Simulation summary

* GdBi11Ge12Te36 in P321: r2SCAN+rVV10 (remark: the magnetic order is undecided) largest site-resolved magnetic moment 7.05 μB, net magnetization 0.04 T, ferromagnetic stabilization energy relative to the lowest competing magnetic order 0.0 meV per magnetic atom
* In7Re(BO3)8 in P-1: r²SCAN (remark: the magnetic order is undecided) largest site-resolved magnetic moment 1.08 μB, net magnetization 0.06 T, ferromagnetic stabilization energy relative to the lowest competing magnetic order 0.0 meV per magnetic atom
* IrCu3 in P63/mcm: r²SCAN (remark: the magnetic order is undecided) largest site-resolved magnetic moment 0.31 μB, net magnetization 0.00 T, abs(P(E_F)) 0.00 %, ferromagnetic stabilization energy relative to the lowest competing magnetic order -1 meV per magnetic atom
* Cr18Si5O33(CH3)5(BO3) in No. 143: r2SCAN+U+rVV10 largest site-resolved magnetic moment 2.41 μB, net magnetization 0.00 T, ferromagnetic stabilization energy relative to the lowest competing magnetic order -85 meV per magnetic atom
* Ni6GaTe8Br3 in P-3m1: r2SCAN+rVV10 (remark: the magnetic order is undecided) largest site-resolved magnetic moment 0.43 μB, net magnetization 0.04 T, abs(P(E_F)) 37 %, ferromagnetic stabilization energy relative to the lowest competing magnetic order 0.0 meV per magnetic atom
* Ag2Ni2AsO6 in No. 12: r²SCAN (remark: the magnetic order is undecided) largest site-resolved magnetic moment 1.34 μB, net magnetization 0.26 T, abs(P(E_F)) 100 %, ferromagnetic stabilization energy relative to the lowest competing magnetic order 0.0 meV per magnetic atom
* BiFeF4 in No. 126: r²SCAN largest site-resolved magnetic moment 3.37 μB, net magnetization 0.00 T, ferromagnetic stabilization energy relative to the lowest competing magnetic order -1 meV per magnetic atom
* CsCl-type cobalt monosilicide in No. 221: r²SCAN largest site-resolved magnetic moment 0.97 μB, net magnetization 0.51 T, abs(P(E_F)) 41 %, ferromagnetic stabilization energy relative to the lowest competing magnetic order 61.2 meV per magnetic atom